K2TiWN4 (I-4)
functional: DFT-PBEsol
orientationally averaged effective hole mass (harmonic average): 0.869 m_0
G_H: 27.73 GPa
isotropic Young's modulus in the Voigt–Reuss–Hill (VRH) scheme: 71.87 GPa
C11: 117.3 GPa
C12: 24.83 GPa

HoSb2O4Cl (P4/mmm)
functional: DFT-r2SCAN
orientationally averaged effective hole mass (harmonic average): 0.842 m_0
maximum local spin moment: 3.886 μB

CH₇N₇O₄ (No. 7)
functional: rev-vdW-DF2
remark: doubtful
orientationally averaged effective hole mass (harmonic average): 4.975 m_0

ordered Fr₂KI₀.₅Cl₂.₅ (No. 164), at 2 GPa
functional: DFT-PBEsol
orientationally averaged effective hole mass (harmonic average): 1.465 m_0

Rb₂LiAsF₆ (No. 225)
functional: DFT-PBEsol
remark: doubtful
orientationally averaged effective hole mass (harmonic average): 2.539 m_0

Al₇P₂As₃Sb₂ (No. 160)
functional: DFT-PBEsol
remark: doubtful: the gap is so narrow that the bands may be inverted
orientationally averaged effective hole mass (harmonic average): 0.291 m_0

10H-ZnS, +2.25% shear strain between [11-20] and [1-100]
functional: DFT-PBEsol
orientationally averaged effective hole mass (harmonic average): 0.421 m_0
energy difference ΔE with respect to the unstrained lattice: 1.030 meV atom⁻¹
shear stress: 0.751 GPa
lab value: unstrained ZnS (phase not stated): hole mass = 0.58 m_e

C₅H₆N₄O (No. 4)
functional: DFT (LDA)
remark: doubtful
orientationally averaged effective hole mass (harmonic average): 7.939 m_0